First-principles data

Within r2SCAN, InZr3N2 (P63/mmc) is found to have a surface energy γ of the lowest-energy face in its most stable termination at the nitrogen-rich limit of 1.57 J/m² and an electron work function for the energetically most favorable surface orientation and termination in the nitrogen-rich limit of 3.40 eV.

Within r2SCAN, Zr<sub>3</sub>N (R-3c, no. 167) is found to have a surface energy γ of the lowest-energy face in its most stable termination at the nitrogen-rich limit of 1.74 J/m² and an electron work function for the energetically most favorable surface orientation and termination in the nitrogen-rich limit of 3.68 eV.

Within r2SCAN, AlTi<sub>4</sub>N<sub>3</sub> (P6<sub>3</sub>/mmc, no. 194) is found to have a surface energy γ of the lowest-energy face in its most stable termination at the nitrogen-rich limit of 1.92 J/m² and an electron work function for the energetically most favorable surface orientation and termination in the nitrogen-rich limit of 3.48 eV.

Hf<sub>3</sub>AlN (Cmcm, no. 63) was studied in r2SCAN, where its surface energy γ of the lowest-energy face in its most stable termination at the nitrogen-rich limit equals 1.95 J/m².